Calculated properties

CsInO in Cmce, no. 64 by r2SCAN+rVV10 -> atomic volume 26.2 Å^3/atom
C10H24GaN3 in P-1, no. 2 by r2SCAN+rVV10 -> E(VB) − E(VB−1) 0.03 eV
KLi3Mn4F12 in Im-3, no. 204 by r2SCAN+U -> ΔE_f -3.00 eV per atom
RuSbTe in P2_1, no. 4 by r2SCAN -> E(VB) − E(VB−1) 0.16 eV
V2ReRu in P4/mmm by r2SCAN -> density of electronic states at ε_F 0.84 per eV per atom
BaCo2Al5 in Immm, no. 71 by r2SCAN -> ΔE_f -0.30 eV per atom
RbTlCaBr4 in I4mm, no. 107 by r2SCAN shifted to the HSE06 gap + SOC -> real part of the refractive index at 589 nm with the electric field perpendicular to c 1.83, c-axis refractive index at 589 nm 1.89
LaRh2In5 in Immm, no. 71 by r2SCAN -> 450 nm reflectance 49 %, 550 nm reflectance 49 %, 633 nm reflectance 55 %, 650 nm reflectance 56 %
RbCoTaS3 in P2_1/m, no. 11 by r2SCAN -> calculated E_g (with SOC) 0.00 eV
La2Pd5Zn5 in Pmmm, no. 47 by r2SCAN -> ε_2^inter(0.5 eV) 84, ε_2^inter(0.75 eV) 46, ε_2^inter(1 eV) 33, ε_2^inter(1.25 eV) 20, ε_2^inter(1.5 eV) 14, ε_2^inter(2 eV) 9.8
NaTl2YBr6 in P2_1/c, no. 14 by r2SCAN+rVV10 -> average Bader volume per Na atom 9.4 Å3, average Bader volume per Tl atom 31.7 Å3, average Bader volume per Y atom 14.6 Å3, average Bader volume per Br atom 39.0 Å3
FeCoPd4 in C2/m, no. 12 by r2SCAN -> elastic stiffness constant C11 289 GPa, elastic stiffness constant C12 151 GPa, elastic stiffness constant C13 111 GPa, elastic stiffness constant C22 247 GPa, elastic stiffness constant C23 128 GPa, elastic stiffness constant C33 312 GPa